Calculated properties

- amorphous indium-zinc oxide (1:5 In:Zn), In atom (with a share of the trapped electrons; neighbours O at 2.11, 2.21, 2.21 and 2.57 Å; nearest metal Zn at 2.55 Å; 3.24 Å from the defect) at interstitial H (charge -1; as a hydroxyl; nearest metals Zn at 2.4 Å, Zn at 2.4 Å, Zn at 2.7 Å, Zn at 2.7 Å and Zn at 3.0 Å): r2SCAN (remark: a learned potential made the glass; it may ionize in a larger cell; metals trap two of the electrons, and in HSE06 such forms are almost never as stable as charge +1; includes a lasting rearrangement of the glass) gain of s electrons in the atom's sphere (relative to the same atom without the defect) 0.19
- amorphous indium-zinc oxide (2:1 In:Zn), Zn atom (with a share of the trapped electrons; neighbours O at 1.92, 2.00 and 2.02 Å; nearest metal Zn at 2.41 Å; 1.82 Å from the defect) at an O vacancy with one H 3.7 Å away (charge -1; as H on metal; the missing O was bonded to 1 In and 2 Zn; the metals nearest to the vacant site are Zn at 1.7 Å, In at 1.8 Å, Zn at 1.8 Å, Zn at 3.0 Å and In at 3.4 Å): r2SCAN (remark: a learned potential made the glass; it may ionize in a larger cell; metals trap two of the electrons, and in HSE06 such forms are almost never as stable as charge +1) gain of s electrons in the atom's sphere (relative to the same atom without the defect) 0.07
- amorphous In-Ga-Zn-O (In:Ga:Zn = 1:3:2), Zn atom (with a share of the trapped electrons; neighbours O at 2.03, 2.10 and 2.16 Å; nearest metal Ga at 2.45 Å; 1.16 Å from the defect) at an O vacancy (charge 0; the missing O was bonded to 1 Ga and 3 Zn; nearest metals Zn at 1.2 Å, Ga at 1.4 Å, Zn at 3.0 Å, Zn at 3.2 Å and Ga at 3.2 Å): r2SCAN (remark: a learned potential made the glass; includes a lasting rearrangement of the glass) gain of s electrons in the atom's sphere (relative to the same atom without the defect) 0.14
- amorphous gallium-zinc oxide (1:1 Ga:Zn), Ga atom (with a share of the trapped electrons; neighbours O at 1.85, 1.86 and 2.13 Å; nearest metal Ga at 2.41 Å; 2.76 Å from the defect) at interstitial H (charge -1; as a hydroxyl; nearest metals Zn at 2.2 Å, Zn at 2.5 Å, Ga at 2.7 Å, Ga at 2.8 Å and Ga at 3.0 Å): r2SCAN (remark: a learned potential made the glass; metals trap two of the electrons) gain of s electrons in the atom's sphere (relative to the same atom without the defect) 0.09
- amorphous In-Ga-Zn-O (In:Ga:Zn = 1:2:1), In atom (with a share of the trapped electrons; neighbours O at 2.10, 2.12, 2.26 and 2.57 Å; nearest metal Ga at 2.72 Å; 1.48 Å from the defect) at an O vacancy with one H 3.3 Å away (charge -1; as H on metal; the missing O was bonded to 2 Ga and 1 Zn; the metals nearest to the vacant site are In at 1.5 Å, Ga at 1.8 Å, Zn at 2.1 Å, In at 3.2 Å and Ga at 3.3 Å): r2SCAN (remark: a learned potential made the glass; metals trap two of the electrons, and in HSE06 such forms are almost never as stable as charge +1) gain of s electrons in the atom's sphere (relative to the same atom without the defect) 0.15
- a-Ga₂O₃, Ga atom (with a share of the trapped electrons; neighbours O at 1.92, 2.01, 2.01 and 2.11 Å; nearest metal Ga at 2.46 Å; 3.34 Å from the defect) at interstitial H (charge -1; as a hydroxyl; nearest metals Ga at 2.5 Å, Ga at 2.6 Å, Ga at 3.1 Å, Ga at 3.1 Å and Ga at 3.2 Å): r2SCAN (remark: a learned potential made the glass; metals trap two of the electrons; includes a lasting rearrangement of the glass) gain of s electrons in the atom's sphere (relative to the same atom without the defect) 0.12
- amorphous In-Ga-Zn-O (In:Ga:Zn = 5:1:6), In atom (with a share of the trapped electrons; neighbours O at 2.10, 2.14 and 2.22 Å; nearest metal In at 2.98 Å; 3.08 Å from the defect) at interstitial H (charge -1; as a hydroxyl; nearest metals In at 2.6 Å, In at 2.6 Å, In at 2.6 Å, Ga at 2.7 Å and Zn at 2.9 Å): r2SCAN (remark: a learned potential made the glass; it may ionize in a larger cell; metals trap two of the electrons, and in HSE06 such forms are almost never as stable as charge +1; includes a lasting rearrangement of the glass) gain of s electrons in the atom's sphere (relative to the same atom without the defect) 0.17
- amorphous In-Ga-Zn oxide (In:Ga:Zn = 3:1:1), In atom (with a share of the trapped electrons; neighbours O at 2.13, 2.19, 2.19 and 2.22 Å; nearest metal In at 3.01 Å; 1.68 Å from the defect) at an O vacancy (charge 0; the missing O was bonded to 3 In; nearest metals In at 1.7 Å, In at 1.9 Å, In at 2.0 Å, In at 3.6 Å and Zn at 3.7 Å): r2SCAN (remark: a learned potential made the glass) gain of s electrons in the atom's sphere (relative to the same atom without the defect) 0.07
- amorphous indium-gallium oxide (2:1 In:Ga), In atom (with a share of the trapped electrons; neighbours O at 2.12, 2.20 and 2.26 Å; nearest metal Ga at 2.88 Å; 1.81 Å from the defect) at an O vacancy (charge 0; the missing O was bonded to 2 In and 2 Ga; nearest metals In at 1.8 Å, Ga at 1.8 Å, In at 2.1 Å, Ga at 2.3 Å and Ga at 3.7 Å): r2SCAN (remark: a learned potential made the glass) gain of s electrons in the atom's sphere (relative to the same atom without the defect) 0.19
- amorphous gallium-zinc oxide (1:2 Ga:Zn), Zn atom (with a share of the trapped electrons; neighbours O at 1.94, 1.99 and 2.11 Å; nearest metal Ga at 2.40 Å; 1.74 Å from the defect) at an O vacancy with one H 3.8 Å away (charge -1; as H on metal; the missing O was bonded to 2 Ga and 1 Zn; the metals nearest to the vacant site are Zn at 1.7 Å, Ga at 1.8 Å, Zn at 2.1 Å, Zn at 2.4 Å and Zn at 2.8 Å): r2SCAN (remark: a learned potential made the glass; metals trap two of the electrons, and in HSE06 such forms are almost never as stable as charge +1) gain of s electrons in the atom's sphere (relative to the same atom without the defect) 0.06
- amorphous indium-gallium oxide (1:5 In:Ga), In atom (with a share of the trapped electrons; neighbours O at 2.17, 2.22, 2.24, 2.31 and 2.31 Å; nearest metal Ga at 2.66 Å; 3.66 Å from the defect) at interstitial H (charge -1; as a hydroxyl; nearest metals Ga at 2.4 Å, Ga at 2.6 Å, Ga at 2.7 Å, Ga at 2.7 Å and Ga at 2.8 Å): r2SCAN (remark: a learned potential made the glass; metals trap two of the electrons, and in HSE06 such forms are almost never as stable as charge +1) gain of s electrons in the atom's sphere (relative to the same atom without the defect) 0.07
- amorphous InGaZnO4 (cooled at 270 K/ps), In atom (with a share of the trapped electrons; neighbours O at 2.09, 2.16, 2.23 and 2.49 Å; nearest metal In at 2.75 Å; 3.03 Å from the defect) at interstitial H (charge -1; as a hydroxyl; nearest metals Zn at 2.3 Å, Zn at 2.4 Å, In at 3.0 Å, Ga at 3.0 Å and In at 3.0 Å): r2SCAN (remark: a learned potential made the glass; metals trap two of the electrons, and in HSE06 such forms are almost never as stable as charge +1) gain of s electrons in the atom's sphere (relative to the same atom without the defect) 0.08
- amorphous In-Ga-Zn-O (In:Ga:Zn = 1:4:1), Zn atom (with a share of the trapped electrons; neighbours O at 1.98 and 2.07 Å; nearest metal Ga at 2.47 Å; 1.25 Å from the defect) at an O vacancy (charge 0; the missing O was bonded to 2 Ga and 1 Zn; nearest metals Zn at 1.3 Å, Ga at 1.5 Å, Ga at 2.9 Å, Ga at 3.2 Å and Ga at 3.3 Å): r2SCAN (remark: a learned potential made the glass) gain of s electrons in the atom's sphere (relative to the same atom without the defect) 0.13
- amorphous indium-zinc oxide (1:1 In:Zn), Zn atom (with a share of the trapped electrons; neighbours O at 1.98 and 1.98 Å; H at 1.67 Å; nearest metal In at 2.57 Å; 1.53 Å from the defect) at an O vacancy with one H 2.0 Å away (charge -1; as H on metal; the missing O was bonded to 3 In and 1 Zn; the metals nearest to the vacant site are Zn at 1.5 Å, In at 2.0 Å, In at 2.3 Å, In at 2.8 Å and In at 3.0 Å): r2SCAN (remark: a learned potential made the glass; it may ionize in a larger cell; metals trap two of the electrons, and in HSE06 such forms are almost never as stable as charge +1) gain of s electrons in the atom's sphere (relative to the same atom without the defect) 0.08
- amorphous In-Ga-Zn-O (In:Ga:Zn = 5:1:3), Zn atom (with a share of the trapped electrons; neighbours O at 2.00, 2.02 and 2.03 Å; nearest metal Ga at 2.46 Å; 1.57 Å from the defect) at an O vacancy (charge 0; the missing O was bonded to 1 In, 1 Ga and 1 Zn; nearest metals Ga at 1.4 Å, Zn at 1.6 Å, In at 2.1 Å, Zn at 3.3 Å and Zn at 3.4 Å): r2SCAN (remark: a learned potential made the glass) gain of s electrons in the atom's sphere (relative to the same atom without the defect) 0.06
- amorphous gallium-zinc oxide (1:5 Ga:Zn), Ga atom (with a share of the trapped electrons; neighbours O at 1.88, 1.88 and 1.95 Å; nearest metal Ga at 2.50 Å; 1.79 Å from the defect) at an O vacancy with one H 2.3 Å away (charge -1; as H on metal; the missing O was bonded to 2 Ga and 1 Zn; the metals nearest to the vacant site are Ga at 1.6 Å, Ga at 1.8 Å, Zn at 2.5 Å, Zn at 2.9 Å and Zn at 3.3 Å): r2SCAN (remark: a learned potential made the glass; metals trap two of the electrons, and in HSE06 such forms are almost never as stable as charge +1) gain of s electrons in the atom's sphere (relative to the same atom without the defect) 0.09
- amorphous In-Ga-Zn-O (In:Ga:Zn = 3:2:1), Ga atom (with a share of the trapped electrons; neighbours O at 1.85, 1.90 and 1.95 Å; nearest metal Ga at 2.44 Å; 1.77 Å from the defect) at an O vacancy (charge 0; the missing O was bonded to 2 In and 2 Ga; nearest metals Ga at 1.7 Å, Ga at 1.8 Å, In at 2.0 Å, In at 2.4 Å and In at 3.5 Å): r2SCAN (remark: a learned potential made the glass; includes a lasting rearrangement of the glass) gain of s electrons in the atom's sphere (relative to the same atom without the defect) 0.08
- amorphous In-Ga-Zn oxide (In:Ga:Zn = 2:1:2), In atom (with a share of the trapped electrons; neighbours O at 2.17, 2.20 and 2.42 Å; nearest metal Ga at 3.08 Å; 2.93 Å from the defect) at interstitial H (charge -1; as a hydroxyl; nearest metals In at 2.6 Å, In at 2.6 Å, Zn at 2.8 Å, In at 2.9 Å and Zn at 3.1 Å): r2SCAN (remark: a learned potential made the glass; it may ionize in a larger cell; metals trap two of the electrons, and in HSE06 such forms are almost never as stable as charge +1) gain of s electrons in the atom's sphere (relative to the same atom without the defect) 0.26
- amorphous In-Ga-Zn oxide (In:Ga:Zn = 4:2:3), In atom (with a share of the trapped electrons; neighbours O at 2.14, 2.22, 2.27 and 2.36 Å; nearest metal In at 2.84 Å; 1.84 Å from the defect) at an O vacancy holding one H (charge -1; as H on metal; the missing O was bonded to 2 In and 1 Ga; nearest metals In at 1.8 Å, In at 1.8 Å, Ga at 2.1 Å, In at 3.1 Å and Ga at 3.2 Å): r2SCAN (remark: a learned potential made the glass; it may ionize in a larger cell; metals trap two of the electrons, and in HSE06 such forms are almost never as stable as charge +1) gain of s electrons in the atom's sphere (relative to the same atom without the defect) 0.13
- amorphous In-Ga-Zn-O (In:Ga:Zn = 1:3:6), In atom (with a share of the trapped electrons; neighbours O at 2.14, 2.16 and 2.26 Å; nearest metal Zn at 2.56 Å; 3.63 Å from the defect) at interstitial H (charge -1; as a hydroxyl; nearest metals Zn at 2.3 Å, Zn at 2.4 Å, Ga at 2.6 Å, Zn at 2.6 Å and In at 3.0 Å): r2SCAN (remark: a learned potential made the glass; metals trap two of the electrons, and in HSE06 such forms are almost never as stable as charge +1; includes a lasting rearrangement of the glass) gain of s electrons in the atom's sphere (relative to the same atom without the defect) 0.21
- amorphous In-Ga-Zn-O (In:Ga:Zn = 1:1:2), In atom (with a share of the trapped electrons; neighbours O at 2.15, 2.24, 2.32 and 2.33 Å; nearest metal Zn at 2.67 Å; 1.89 Å from the defect) at an O vacancy with one H 3.7 Å away (charge -1; as H on metal; the missing O was bonded to 2 Ga and 1 Zn; the metals nearest to the vacant site are Zn at 1.4 Å, In at 1.9 Å, Zn at 2.3 Å, Ga at 3.0 Å and Zn at 3.3 Å): r2SCAN (remark: a learned potential made the glass; metals trap two of the electrons, and in HSE06 such forms are almost never as stable as charge +1) gain of s electrons in the atom's sphere (relative to the same atom without the defect) 0.12
- amorphous gallium-zinc oxide (2:1 Ga:Zn), Ga atom (with a share of the trapped electrons; neighbours O at 1.88, 1.89 and 1.95 Å; nearest metal Ga at 2.62 Å; 1.5 Å from the defect) at an O vacancy (charge 0; the missing O was bonded to 2 Ga and 1 Zn; nearest metals Ga at 1.5 Å, Ga at 1.5 Å, Zn at 2.3 Å, Ga at 2.9 Å and Ga at 3.3 Å): r2SCAN (remark: a learned potential made the glass) gain of s electrons in the atom's sphere (relative to the same atom without the defect) 0.08